With PBEsol at r²SCAN's lattice, we obtain for a N dopant on an O site neighboring a N dopant on an O site in cuprite (Cu2O) (-1 charge state, point group D2d) a mean distance from N to 4 Cu neighbours (for the other of the defect's two N) of 1.803 Å and a mean distance from N to 4 Cu neighbours (for one of the defect's two N) of 1.802 Å.